DFT results

Q: What does r2SCAN on HSE06 geometries give for O on C's site next to a vacancy of C in 3C-SiC in F-43m (3C polytype, charge +1, spin 1/2, about Cs symmetry, nucleus: C with 4 Si at 1.86 to 1.91 Å, 1.88 Å from the atom with the most spin, mean of 2 alike)?
A: The Voronoi atomic spin population ρ is 0.020 electrons.

Q: What does r2SCAN+rVV10 with HSE06 band edges give for Na on B's site in h-BN in P63/mmc (with the pure elements as reservoirs) (remark: not converged with the cell's size; not checked against measurements)?
A: The defect formation energy at mid-gap is 7.66 eV and the ground-state defect charge for E$_F$ − E$_V$ = E$_g$/2 is 0.00 e.